Task: estimate the B3LYP-D4/C-PCM with 12 explicit outer waters result for aqueous-phase [Zn(NH2OH)2(H2O)4]2+ (octahedral, singlet, ligand bound by 1 O on N and 1 amine N, protonated at O on N and amine N; ligand, in any protonation state: hydroxylamine).
Answer: mean bond length from Zn to the ligand's O on N 2.100 Å, mean zinc–amine nitrogen bond length 2.193 Å, mean Zn–O(water) bond distance 2.153 Å, number of H-bonds donated by the solute to the outer waters 10 and no. of H-bonds accepted from outer H₂O 5